Within r²SCAN, static, by perturbation theory, sodium hydrosulfide (NaHS) in R3m is found to have a static Kurtz–Perry effective NLO coefficient d_KP of 2.38 pm/V and a largest static nonlinear optical coefficient d for parallel polarisations of 3.35 pm/V.

Within r²SCAN, static, by perturbation theory, CaLaO(BO3) in R3 is found to have a static Kurtz–Perry effective NLO coefficient d_KP of 2.75 pm/V and a largest static nonlinear optical coefficient d for parallel polarisations of 4.01 pm/V.

Within r²SCAN, static, by perturbation theory, Mg4Hg3F12 in R3 is found to have a static Kurtz–Perry effective NLO coefficient d_KP of 1.56 pm/V and a largest static nonlinear optical coefficient d for parallel polarisations of 2.34 pm/V.

AgZnVO4 in I-4 was studied in r²SCAN, static, by perturbation theory, where its static Kurtz–Perry effective NLO coefficient d_KP equals 7.16 pm/V and its largest static nonlinear optical coefficient d for parallel polarisations equals 9.78 pm/V.

WSb2O6 in Pc was studied in r²SCAN, static, by perturbation theory, where its static Kurtz–Perry effective NLO coefficient d_KP equals 8.58 pm/V and its largest static nonlinear optical coefficient d for parallel polarisations equals 12.59 pm/V.

lithium zinc vanadate (LiZnVO4) in Ima2 was studied in r²SCAN, static, by perturbation theory, where its static Kurtz–Perry effective NLO coefficient d_KP equals 6.90 pm/V and its largest static nonlinear optical coefficient d for parallel polarisations equals 11.32 pm/V.

Within r²SCAN, static, by perturbation theory, Tl2AsF5 in Fmm2 is found to have a static Kurtz–Perry effective NLO coefficient d_KP of 2.11 pm/V and a largest static nonlinear optical coefficient d for parallel polarisations of 3.51 pm/V.

Within r²SCAN, static, by perturbation theory, bismuth zinc titanate (Bi2ZnTiO6) in R3 is found to have a static Kurtz–Perry effective NLO coefficient d_KP of 9.52 pm/V and a largest static nonlinear optical coefficient d for parallel polarisations of 12.19 pm/V.